formula, space group, theory, remark, result
CaRbCO3F, "P-6m2, #187", SevenNet-0 (machine-learned potential), without LO-TO splitting, highest Γ-point phonon frequency 1410 1/cm
CuNi, "Pm-3m, #221", RPA@PBEsol, doubtful: it includes the strain energy of another functional's geometry, heat of formation 0.11 eV atom⁻¹